We ran HSE06 on r²SCAN geometries on a Ga atom (bonded to 5 O; 2.72 Å from the defect) at interstitial H (charge +1; as a hydroxyl; nearest metals Ga at 2.4 Å, Ga at 2.4 Å, Ga at 2.7 Å, In at 3.1 Å and Ga at 3.1 Å) in amorphous In-Ga-Zn oxide (In:Ga:Zn = 1:4:1) (remark: such values missed their lab check; a learned potential made the glass) and found that its ⁷¹Ga quadrupolar coupling constant C_Q is -9.6 MHz.

We ran r2SCAN meta-GGA on a Ga atom (bonded to 4 O; 3.10 Å from the defect) at an O vacancy (charge +2; the missing O was bonded to 3 Ga; nearest metals Ga at 1.9 Å, Ga at 2.8 Å, Ga at 2.9 Å, Ga at 3.1 Å and Ga at 3.6 Å) in amorphous Ga-Zn oxide (Ga:Zn = 5:1) (remark: such values missed their lab check; a learned potential made the glass; includes a lasting rearrangement of the glass; the sign means little, as η is near 1) and found that its ⁷¹Ga quadrupolar coupling constant C_Q is -26.8 MHz and its EFG tensor asymmetry is 0.98.

We ran LAK on r²SCAN geometries on a Ga atom (bonded to 4 O; 3.60 Å from the defect) at interstitial H (charge +1; as a hydroxyl; nearest metals Ga at 2.4 Å, Ga at 2.5 Å, Ga at 2.5 Å, Ga at 2.6 Å and Ga at 3.0 Å) in Ga2O3 in the amorphous phase (remark: such values missed their lab check; a learned potential made the glass) and found that its ⁷¹Ga quadrupolar coupling constant C_Q is -7.8 MHz.

When a Ga atom (bonded to 4 O at 1.83 to 1.88 Å) (the lower in coupling of 2 such) in amorphous In-Ga-O with In:Ga = 1:5 (defect-free, quenched sample 5) is calculated with HSE06 on r²SCAN geometries (remark: such values missed their lab check; a learned potential made the glass), the ⁷¹Ga quadrupolar coupling constant C_Q is -16.8 MHz.